{"compound": "wurtzite SiGe", "space_group": "P63mc", "method": "GW (G0W0 from PBEsol)", "computed smallest valence-to-conduction band gap at the same k-point [eV]": 0.909}
{"compound": "rhombohedral GaScO3", "space_group": "#160", "method": "WC", "average electron effective mass [m₀]": 0.28}
{"compound": "NbGeSb", "space_group": "P4/nmm", "system": "+1.5% uniaxial strain along [110]", "method": "SevenNet-0 (machine-learned potential)", "E_strained − E_unstrained [meV/atom]": 2.488, "axial stress under uniaxial loading (tensile positive) [GPa]": 2.709}
{"compound": "tetragonal Fe3CoPtNi", "space_group": "#99", "method": "MACE-MPA-0 (machine-learned potential)", "lowest optical phonon frequency at Γ (imaginary shown as negative) [cm^-1]": 78.21}